First-principles data

[PBEsol+D3] ordered Mg0.5Zn0.5O (R3m, #160), (11-20) surface, 6.5 Å film: CBM depth below vacuum = 3.49 eV
[HSE06] wurtzite aluminum phosphide, (11-20) surface, 3.9 Å film: CBM depth below vacuum = 3.47 eV
[HSE06@PBE] C-type lutetium pyrosilicate, (110) surface, 15.8 Å film: CBM depth below vacuum = 2.09 eV
[LDA] B6P (R-3m), (0001) surface, 7.9 Å film: CBM depth below vacuum = 4.43 eV